First-principles data

- potassium tetrathiophosphate [Pnma, orthorhombic]: r2SCAN+rVV10 electrons per atom (filled shells, K 3p) 6.0, band centre from the valence band top (filled shells, K 3p) -12.98 eV, electrons per atom (filled shells, P 3p) 2.8, electrons per atom (filled shells, S 3p) 4.9, band centre from the valence band top (filled shells, S 3p) -1.73 eV
- Sr2IrZn3Sn4 [P-4m2]: r²SCAN electrons per atom (filled shells, Sn 5p) 3.4, band centre from the Fermi level (filled shells, Sn 5p) -3.00 eV
- BaAg2GaSe4 [I222]: r2SCAN+rVV10 (remark: metallic, and in good metals electrons carry most of the heat) bulk over shear modulus 2.46, longitudinal sound speed 3.53 km/s, transverse sound speed 1.81 km/s, mean sound speed 2.03 km/s, Debye temperature 206 K, minimum lattice thermal conductivity 0.46 W/(m K)
- BaLaMnS₄ [Cmcm, orthorhombic]: r²SCAN states at the Fermi level 0.13 per eV per atom
- CuMnO₆Sb [P4₂nm, tetragonal]: r2SCAN+U electron density of states mass 5.5 m_e, effective density of conduction states at 300 K 3.2e+20 per cm³, distance to the next conduction band of its spin 0.08 eV, hole mass 1.7 m_e, hole density of states mass 1.6 m_e, effective density of valence states at 300 K 5.1e+19 per cm³
- Fe₂Ga₃Mn₄ [P3̄m1, trigonal]: r²SCAN magnetic moment 2.1 μB per atom
- Cl₄CsPbRb [I4mm, tetragonal]: r2SCAN+rVV10 formation energy -1.9 eV per atom
- silver metavanadate [P2₁/m, monoclinic]: r2SCAN shifted to the HSE06 gap computed onset above band gap 0.47 eV, onset of direct absorption at 10 per μm 3.43 eV, direct absorption at 589 nm 0.00 per μm, efficiency of an ideal solar cell 0.5 μm thick by direct absorption 3.9 %
- Se₁₂Te₁₇ [P1, triclinic]: r2SCAN+rVV10 distance to the next valence band 0.11 eV
- Au₅Ca₆Rh [Immm, orthorhombic]: r²SCAN volume 23 Å³ per atom
- barium cuprate [Cmcm, orthorhombic]: r²SCAN elastic constant (C11) 104 GPa, elastic constant (C12) 67.9 GPa, elastic constant (C13) 46.6 GPa, elastic constant (C22) 193 GPa, elastic constant (C23) 72.4 GPa, elastic constant (C33) 168 GPa
- Cs₄O₈P₂Pd [P1̄, triclinic]: r²SCAN electron effective mass 33.00 electron masses